When a neutral Br self-interstitial in tetragonal BrCs (I4/mmm) (biaxially strained by -1.5% in the (001) plane, cell of 32 atoms) is calculated with PBE, the net spin moment of the cell is 1 μB and the largest spin moment on one atom is 0.401 μB.

When P substituting for Te (10-fold site) in K5Te3 (P-1) (1 in 12) is calculated with PBE0 (remark: doubtful), the net spin moment of the cell is 1 μB and the largest spin moment on one atom is 0.679 μB.

When Sc at the Zr position (site 1 of 2) in monoclinic GeHfO8Zr2 (Pm) (substitution level 1/4) is calculated with PBE, the net spin moment of the cell is 1 μB and the largest spin moment on one atom is 0.277 μB.

We ran HSE06 on Sb at the Sn position in orthorhombic F4PbSn (C2221) (substitution level 1/4) (remark: doubtful) and found that its net spin moment of the cell is 0.000 μB and its largest spin moment on one atom is 0.000 μB.

We ran PBE+D3(BJ) on Cl at the S position (site 1 of 5) in trigonal Hf3S5Se (P3m1) (substitution level 1/20) (remark: doubtful) and found that its net spin moment of the cell is 0.084 μB and its largest spin moment on one atom is 0.013 μB.

When neutral Se on the W site (next to 6 Se) in trigonal SSe3W2 (P3m1) (24 atoms per supercell) is calculated with PBE+D3(BJ) (remark: doubtful), the net spin moment of the cell is 0.268 μB and the largest spin moment on one atom is 0.048 μB.

When Cd substituting for Al (site 1 of 3) in InAlN2 (P3m1) (1 in 9) is calculated with PBE (remark: doubtful), the net spin moment of the cell is 0.242 μB and the largest spin moment on one atom is 0.016 μB.

When a neutral As-site vacancy (site 2 of 4) in monoclinic As4Ga2In3P (Cm) (30 atoms per supercell) is calculated with PBE (remark: doubtful), the net spin moment of the cell is 0.425 μB and the largest spin moment on one atom is 0.040 μB.

We ran LDA on Cl substituting for O (site 3 of 6) in Pb3ZrTi2O9 (Cm) (1 in 18) (remark: doubtful: the moment doesn't fit the electron count, so bands are partly filled on this k-mesh) and found that its net spin moment of the cell is 0.596 μB and its largest spin moment on one atom is 0.189 μB.

We ran LDA on Sb at the Bi position in hexagonal BiMn (P63/mmc) (Sb doping level: 12.5%) and found that its net spin moment of the cell is 23.3 μB and its largest spin moment on one atom is 2.927 μB.

When a neutral Mg-on-S antisite (next to 6 Mg) in Mg5ZnS6 (C2/m) (24-atom cell) is calculated with PBEsol (remark: doubtful), the net spin moment of the cell is 0.163 μB and the largest spin moment on one atom is 0.012 μB.

We ran r2SCAN on Zn at the Al position (site 2 of 2) in rhombohedral Al3N7Sc4 (R-3m) (Zn doping level: 16.7%) (remark: doubtful: the moment doesn't fit the electron count, so bands are partly filled on this k-mesh) and found that its net spin moment of the cell is 0.888 μB and its largest spin moment on one atom is 0.346 μB.

We ran r2SCAN on a neutral Ti-site vacancy in orthorhombic BaO3Ti (Cmm2) (biaxially strained by +2.4% in the (110) plane, cell of 30 atoms) and found that its net spin moment of the cell is 4 μB and its largest spin moment on one atom is 0.532 μB.

When a neutral In vacancy (site 4 of 4) in In4GaP2As3 (Cm) (30-atom cell) is calculated with PBE (remark: doubtful: the moment doesn't fit the electron count, so bands are partly filled on this k-mesh), the net spin moment of the cell is 0.556 μB and the largest spin moment on one atom is 0.103 μB.

When N at the O position in orthorhombic Li2O2Pd (Immm) (N doping level: 10%) is calculated with PBEsol, the net spin moment of the cell is 1 μB and the largest spin moment on one atom is 0.474 μB.

When Y substituting for Cd in CaCdF4 (P4/mmm) (1 in 4) is calculated with WC (remark: doubtful), the net spin moment of the cell is 0.224 μB and the largest spin moment on one atom is 0.050 μB.

We ran PBE+D3(BJ) on Br at the S position in trigonal Mo2SSe2Te (P3m1) (substitution level 1/4) (remark: doubtful) and found that its net spin moment of the cell is 0.251 μB and its largest spin moment on one atom is 0.064 μB.

We ran PBE on a neutral F interstitial in ceria (CeO2) (Fm-3m) (24-atom cell) and found that its net spin moment of the cell is 0.992 μB and its largest spin moment on one atom is 0.069 μB.

When a neutral As vacancy (site 6 of 7) in GaAl6As7 (Cm) (42-atom cell) is calculated with r2SCAN (remark: doubtful), the net spin moment of the cell is 1 μB.

We ran PBEsol on a neutral Sc vacancy in ScInO3 (P63/mmc) (30-atom cell) and found that its net spin moment of the cell is 2.999 μB and its largest spin moment on one atom is 0.412 μB.

We ran LDA on Si at the B position in a sheet of AlBN2 (substitution level 1/8) and found that its net spin moment of the cell is 1 μB and its largest spin moment on one atom is 0.117 μB.

We ran r2SCAN on a neutral Cd vacancy in MgCdSSe (P3m1) (36-atom cell) (remark: doubtful) and found that its net spin moment of the cell is 0.500 μB and its largest spin moment on one atom is 0.128 μB.

When a neutral Te-on-Mn antisite in MnZnTe2 (R3m) (28-atom cell) is calculated with LDA (remark: not the ground state), the net spin moment of the cell is 28 μB and the largest spin moment on one atom is 4.522 μB.

We ran PBE on a neutral N self-interstitial in rhombohedral LiNO3 (R-3c) (30 atoms per supercell) and found that its net spin moment of the cell is 1 μB and its largest spin moment on one atom is 0.182 μB.

We ran PBE+D3 on Bi at the Te position (site 2 of 3) in a sheet of Sb4Se3Te3 (Bi doping level: 16.7%) (remark: doubtful) and found that its net spin moment of the cell is 0.000 μB and its largest spin moment on one atom is 0.000 μB.

When Se at the As position (site 3 of 3) in triclinic Al2AsSb (P1) (substitution level 1/6) is calculated with PBEsol (remark: doubtful), the net spin moment of the cell is 0.084 μB and the largest spin moment on one atom is 0.005 μB.

When Te substituting for I (6-fold site) in KYF2I2 (R3m) (1 in 8) is calculated with PBE+D3(BJ) (remark: doubtful: the moment doesn't fit the electron count, so bands are partly filled on this k-mesh), the net spin moment of the cell is 0.556 μB and the largest spin moment on one atom is 0.119 μB.

We ran LDA on the neutral F interstitial in hexagonal GaInO3 (P63/mmc) (30 atoms per supercell) and found that its net spin moment of the cell is 1 μB and its largest spin moment on one atom is 0.230 μB.

When Nb substituting for Zr in Ba2ZrSnO6 (Fm-3m) (1 in 4) is calculated with PBE (remark: doubtful: the moment doesn't fit the electron count, so bands are partly filled on this k-mesh), the net spin moment of the cell is 0.783 μB and the largest spin moment on one atom is 0.554 μB.

When a neutral Fe-site vacancy in rhombohedral BiFeO3 (40 atoms per supercell) is calculated with r2SCAN, the net spin moment of the cell is 2 μB and the largest spin moment on one atom is 3.766 μB.

We ran PBE+U on P at the O position (site 3 of 4) in monoclinic O8Ti3Zr (P2) (substitution level 1/16) and found that its net spin moment of the cell is 1.001 μB and its largest spin moment on one atom is 0.426 μB.

When neutral Te on the Ag site in tetragonal AgKTe (P4/nmm) (24 atoms per supercell) is calculated with r2SCAN (remark: doubtful), the net spin moment of the cell is 0.333 μB and the largest spin moment on one atom is 0.070 μB.